First-principles data

H_i defect in amorphous In-Zn oxide, cation ratio In:Zn = 2:1 by HSE06 (remark: a learned potential made the glass; not checked against measurements) -> σ over sites of the lowest single-hop barrier, proton hopping to another O, charge +1 0.31 eV
a-SiO2 with a surface OH coverage of 4.1 per nm², reaction [C6H4N3]* + MoO2Cl2 → Cl* + [C6H4N3]MoO2Cl at a full inhibitor layer of benzotriazole (bound by benzotriazole + OH* → C6H4N3* + H2O; 2.1 per nm²), less one molecule per cell,, 1.45 nm² cell by HSE06-D3(BJ)//r2SCAN+rVV10 (remark: not checked against measurements; an unconfirmed saddle; one patch of a glass that a learned potential made; the reference layer relaxed to a lower form; the slab has a lower form) -> energy of the transition state with respect to the separated reactants 0.68 eV, activation barrier from the adsorbed state 1.51 eV
rutile TiO2 with 2 Sc for Ti and 1 O vacancy in 8 formula units, lowest arrangement found, (110) film clamped to the lattice of SnO2, space group Cm, the ideal rutile cell's axes a ≤ b, single domain at 0 K and fixed strain by PBEsol (remark: the same calculation in r2SCAN+rVV10 missed its lab check; for one orientation of the dopants; the cell is polar, so this may be a frozen ferroelectric's response; undoped rutile TiO2 comes out much too soft) -> isotropic average of the static dielectric tensor 58.2, static out-of-plane permittivity 30.0, εa(0) 44.0, total (electronic + ionic) dielectric constant along b 45.7, static relative permittivity along the c axis 84.8
Li5N3Ni3 (P-62m) by r²SCAN (remark: not checked against measurements) -> total Fermi surface area, summed over both spins 26.7 Å⁻², ⟨vF⟩ 6.13 ×10⁵ m/s, Fermi-level DOS per atom 0.304 states/(eV atom)
α-AlF3(01-12) carrying one AlF3 adspecies, ligand transfer F* + SiCl4 → Cl* + SiFCl3, which hands Cl to the added Al atom (originally bonded to 5 F), 1.92 nm² cell by r2SCAN+rVV10 (remark: this method missed its lab check on barriers; a higher saddle may lie on the way; the barrier may be largely the molecule's release from another site; the product has a lower form) -> overall energy barrier, desorption included (largest energy rise from any state to any later state) 1.43 eV
the gas-phase dissociation iBu → CH3CH(CH)CH3 + H, parent molecule: isobutyl radical by B2GP-PLYP-D3(BJ)//ωB97X-D3(BJ) (remark: not checked against measurements) -> D_0 4.54 eV
SiO2/GaN(1-100) interface with a nearby nitrogen vacancy, 4.4 Å into the GaN from interface 2, at a site bonded to 4 Ga by HSE06 (remark: one site in one model; a metastable level; this method missed its lab check) -> vertical charge transition level above the GaN VBM (charge +3 → +2) 1.33 eV, ionic relaxation energy in charge state +2 after a vertical transition from charge state +3 0.96 eV, vertical charge transition level above the GaN VBM (charge +2 → +3) -0.43 eV, ionic relaxation energy in charge state +3 after a vertical transition from charge state +2 0.80 eV, offset ΔQ of the potential energy minima in the configuration coordinate diagram, +3/+2 4.1 amu^½ Å
gas-phase reaction AsMe2(tBu) → AsMe2 + tBu by PBE0-D3(BJ) -> BDE at 298 K 226.4 kJ/mol, reaction entropy at 298 K and 1 bar 202 J/(mol K)